Calculated properties

crystal & space group & case & theory & volume [Å³ per atom] \\
\hline
cubic Rb$_{2}$KYF$_{6}$ & - & - & HSE06 & 20.7 \\
BaCuTiH$_{6}$ & F$\bar{4}$3m, cubic & uniaxial strain ∥ [111]: -0.5% & PBEsol & 12.0 \\
Nb$_{5}$Re$_{2}$ & R$\bar{3}$m, rhombohedral & - & PET-OMat-S (machine-learned potential) & 17.2 \\
Mg$_{6}$Pd$_{8}$SbAs & P2/m, monoclinic & - & PET-MAD-S 1.6 (machine-learned potential) & 16.0 \\
Cs2MgSnTe4 & I-42m & - & r2SCAN & 40.3 \\
GaAlAs2 & C2/m & - & PBEsol+D3(BJ) & 22.9 \\
CoPt$_{5}$Zn$_{4}$ & P4/mmm, tetragonal & - & PBEsol & 13.8 \\
Cu4Cd3PbBi4 & P-43m & - & vdW-DF3-opt1 & 22.9 \\